Calculated properties

* AgTl2AlF6 (space group Fm-3m): r2SCAN calculated VBM–CBM gap 3.44 eV
* ordered ScTe1.75Se0.25 (space group P1): HSE06 (remark: doubtful) calculated VBM–CBM gap 0.31 eV
* ZrTiVS6 (space group P3m1): HSE06+D3(BJ) compression modulus 46 GPa
* ordered Ga0.8Al0.2Sb (space group Imm2), +4.5% shear, axes [001] and [010]: MACE-MPA-0 (machine-learned potential) (remark: without LO-TO splitting) highest Γ-point phonon frequency 289 cm-1